r2SCAN+rVV10 predicts that K₃AlP₂ in P1̄ has a C11 of 35.5 GPa, a C12 of 12.8 GPa, a C13 of 14.4 GPa, a C22 of 35.8 GPa, a C23 of 17.5 GPa and a C33 of 41.0 GPa.

r2SCAN meta-GGA gives NaZn4As3 in R-3m a DOS effective mass m_d* of the conduction band of 1.4 mₑ, a N_C (300 K) of 3.9e+19 cm^-3, a splitting between the lowest and second-lowest conduction bands of 0.75 eV, a valence-band hole effective mass of 0.51 mₑ, a hole DOS effective mass of 0.99 mₑ and an effective density of states for holes at T = 300 K of 2.5e+19 cm^-3.

r2SCAN meta-GGA predicts that CoNiGa₂ in P4/mmm has a μ_0M of 0.28 T and an electron spin polarisation at ε_F of 19 %.

r2SCAN meta-GGA gives Ag₂B₂SeS₃ in C2 an electric field gradient V_zz at Ag of 10.3 ×10²¹ V/m², a η_Q(Ag) of 0.23, an electric field gradient V_zz at B of 0.26 ×10²¹ V/m², a η_Q(B) of 0.33, a B quadrupolar coupling constant C_Q (absolute value) of 0.252 MHz and a B NQR frequency ν_NQR (highest line) of 0.128 MHz.

r2SCAN+rVV10 predicts that BaLaI₄ in C2/c has a reflectivity (450 nm) of 12 %, a reflectivity (550 nm) of 12 %, a reflectivity (633 nm) of 14 % and a reflectivity (650 nm) of 15 %.

r2SCAN+U predicts that La4V5Si4O22 in P-1 has an effective density of states for holes at T = 300 K of 2e+20 cm^-3, an energy separation to the next valence band of the same spin of 0.01 eV and a depth of the opposite-spin valence-band top below the VBM of 2.31 eV.

r2SCAN meta-GGA predicts that BiZrO₄ in Cmmm has a Fermi-level density of states of 0.24 per eV per atom.

r2SCAN+rVV10 predicts that MnHfTe₄ in P2/m has a volume of 28.9 Å³/atom.